{"formula": "oxygen interstitial close to the amorphous Al2O3/amorphous InGaZn4O7 interface", "case": "6.7 Å into the amorphous InGaZn4O7 from interface 1, bonded to 2 O at charge +2, bonded to 1 Ga + 1 In + 2 Zn at charge -2", "xc": "hybrid DFT (HSE06)", "remark": "one site in one model", "net spin polarization N↑ − N↓ in charge state 0 [Bohr magnetons]": 0.00, "nearest-neighbor distance of the O atom, to O, charge state 0 [Å]": 1.439, "partial charge of the oxygen atom from intrinsic atomic orbitals, charge state 0 [e]": -0.55}
{"formula": "amorphous ternary oxide containing indium and zinc in a mole ratio of 1 to 5", "case": "O atom (bonded to 1 In and 3 Zn; 3.19 Å from the defect) at interstitial H (charge +1; as a hydroxyl; nearest metals Zn at 2.3 Å, Zn at 2.4 Å, Zn at 2.6 Å, Zn at 2.7 Å and Zn at 2.8 Å)", "xc": "DFT (r2SCAN)", "remark": "such values missed their lab check; a learned potential made the glass; includes a lasting rearrangement of the glass", "C_Q(¹⁷O) [MHz]": -0.82, "asymmetry parameter of the nuclear quadrupole interaction": 0.56}
{"formula": "α-cristobalite SiO2(101) surface with a single-silanol density of 4.9 nm⁻²", "case": "reaction O-Mg(EtCp)* + O3 → O-Mg(EtCpO3)* (oxidant's insertion; following O-H* + Mg(EtCp)2 → O-Mg(EtCp)* + EtCpH; the grafted Mg is bonded to one O and one OH of the surface), 1.63 nm² cell", "xc": "r²SCAN+rVV10", "Bader charge of reacting Mg (TS) [e]": 1.74}
{"formula": "one-OH-one-H-per-dimer Ge(100)-(2×1) with all OH on the same side of the row, after 0.8 nm⁻² of the OH is displaced by F", "case": "1.28 nm² cell", "xc": "r²SCAN+rVV10", "remark": "this method missed its lab check on level shifts", "ΔV_vac relative to the unmodified surface, referenced to the bulk-like potential in the slab interior [eV]": 0.26}
{"formula": "Zn2SnO4 (P4122) with Ga on 6.25% of the Zn sites (1.5×10²¹ cm⁻³)", "case": "periodic array of neutral dopants, site beside 6 O, at the undoped r2SCAN lattice, site symmetry 2, no spin-orbit coupling", "xc": "DFT (r2SCAN)", "remark": "not checked against measurements", "calculated band gap E_g of the undoped host [eV]": 2.006}
{"formula": "amorphous indium gallium zinc oxide with an atomic ratio of In:Ga:Zn = 2:3:1", "case": "In atom (bonded to 6 O; 3.77 Å from the defect) at an O vacancy (charge 0; the missing O was bonded to 2 In, 1 Ga and 1 Zn; nearest metals Zn at 1.4 Å, In at 1.8 Å, In at 2.3 Å, Ga at 2.7 Å and Ga at 3.8 Å)", "xc": "LAK on r²SCAN geometries", "remark": "such values missed their lab check, which had only other elements; a learned potential made the glass", "¹¹⁵In nuclear quadrupole coupling constant (C_Q) [MHz]": 165}
{"formula": "the aqueous equilibrium [Hg(NH2OH)(H2O)5]²⁺ ⇌ [Hg(NH2OH)(OH)(H2O)]⁺ + 3 H2O + H⁺", "case": "ligand, in any protonation state: hydroxylamine", "xc": "ωB97M-V/SMD//B3LYP-D4 with 12 explicit outer waters", "remark": "this method missed its lab check; the method's mean absolute error on like measurements is 1.6 log units", "ionisation constant pKa at 25 °C": 6.1, "standard-state reaction Gibbs free energy (25 °C) [kJ mol⁻¹]": 35.0}
{"formula": "aqueous-phase oxidation of Si(OH)-Si at its Si-Si bond (corner site, H-passivated Si10 cluster, (111) model) by ClO⁻", "case": "3 further explicit waters, etchant at 1 mol/L, one-step oxidation", "xc": "PBE0-D3(BJ)/SMD//B3LYP-D4", "remark": "this method missed its lab check; only the oxidant's O transfer was searched, and its Cl transfer may be much faster", "Gibbs energy of activation at 25 °C taken as the largest increase from the reactants or any preceding minimum [kJ mol⁻¹]": 42.7, "log10 of the per-bond transition state theory rate in s⁻¹ at 25 °C in 1 M etchant": 5.3}
{"formula": "amorphous In-Zn oxide (In:Zn = 1:1)", "case": "defect-free, quenched sample 5", "xc": "HSE06 ΔSCF on r²SCAN geometries", "remark": "such values missed their lab check; a learned potential made the glass", "change in the mean O 1s − In 3d binding energy difference relative to crystalline In2O3 [eV]": -0.07, "change in the mean O 1s − Zn 2p binding energy difference relative to crystalline ZnO [eV]": -0.52}
{"formula": "CH3 adsorbed on Si-terminated MnP-type RhSi(011) (axes b < a < c) precovered with 13.9 F per nm²", "case": "1.58 nm² cell", "xc": "rev-vdW-DF2", "remark": "the surface itself rearranges; the layer rearranges into a lower form than its reference; the layer has a lower arrangement that the search missed; the search may have missed a lower arrangement of the layer; may include a further rebuilding of the surface; the layer is metastable", "net Bader charge of the adsorbate [e]": -0.55, "change in surface work function after adsorption [eV]": -0.39, "harmonic ν_max of the adsorbate [1/cm]": 3067}
{"formula": "amorphous ternary oxide containing indium and zinc in a mole ratio of 1 to 2", "case": "O atom (neighbours Zn at 1.94 Å (which has 4 O), Zn at 1.98 Å (4 O), Zn at 2.00 Å (4 O), In at 2.16 Å (6 O)), defect-free, quenched sample 3", "xc": "DFT (r2SCAN)", "remark": "not checked against measurements; a learned potential made the glass", "initial-state ΔBE(O 1s) vs. the O mean in the defect-free film [eV]": 0.40}
{"formula": "ZnGaInO4", "sg": "P2/m", "case": "lithium-lithium pair (Li_Zn–Li_Zn), with its cations ordered, net spin 1 μB at charge -1 and 0 μB at charge -2", "xc": "hybrid DFT (HSE06)", "remark": "the pair isn't bound at some charges; from an extrapolated curve; such barriers missed their lab check, and real ones can be far lower", "non-radiative electron-capture barrier by Marcus theory, starting from charge state -1 [eV]": 0.01, "classical h⁺ capture barrier (CCD curve crossing, q_initial = -2) [eV]": 0.00, "Marcus barrier height for hole trapping at the defect with charge -2 [eV]": 0.01}
{"formula": "GaN", "sg": "P63mc", "case": "Cu on Ga's site at the threading edge (a-type) dislocation, Burgers vector 1/3⟨11-20⟩, line along [0001], glide plane (1-100), core structure: 8 ring, one defect per 10.4 Å of line", "xc": "HSE06 on r²SCAN geometries", "remark": "not checked against measurements", "(-1/-2) transition level above the bulk valence band maximum for the defect in bulk material [eV]": 2.94}
{"formula": "gaseous Mo(iPrCp)2H2", "case": "name: dihydridobis(isopropylcyclopentadienyl)molybdenum", "xc": "G0W0@ωB97X-D3(BJ)//ωB97X-D3(BJ)", "remark": "not checked against measurements", "binding energy of occupied level 25 counted down from the HOMO, degenerate levels counted once [eV]": 22.3, "binding energy of occupied level 26 counted down from the HOMO, degenerate levels counted once [eV]": 25.0, "binding energy of occupied level 27 counted down from the HOMO, degenerate levels counted once [eV]": 26.8}
{"formula": "orthorhombic Hf0.5Zr0.5O2(100) film on an amorphous SiO2 substrate", "case": "Hf atom (bonded to 6 O at 1.99 to 2.59 Å and 1 H at 2.03 Å; bonded to the added H; 0.8 Å into the orthorhombic Hf0.5Zr0.5O2 from the interface) at an O vacancy with added 2 H (charge +2; at the interface) in a stack", "xc": "r²SCAN ΔSCF on HSE06 geometries", "remark": "atoms' shifts narrowly missed their lab check; one small model of the interface; the alloy is an ordered stand-in; the frozen core made Hf's shifts 21% too large in test molecules", "XPS binding-energy shift of Hf 4f from the same atom's defect-free value [eV]": 0.35}
{"formula": "atomic F on the Ru/Si-terminated CsCl-type RuSi(110) surface", "case": "the most weakly bound atom of an adsorbed layer of 5.5 F atoms/nm² (4 per cell), with the others left on the surface, most stable site", "xc": "rev-vdW-DF2", "remark": "metastable, as a structure with another adatom moved lies lower", "perpendicular height of fluorine measured from the outermost atoms of the clean surface [Å]": 2.07, "distance from the fluorine atom to its nearest silicon neighbor [Å]": 1.65, "distance from F to its nearest F neighbor in the adlayer [Å]": 3.28, "Bader charge on F [e]": -0.83}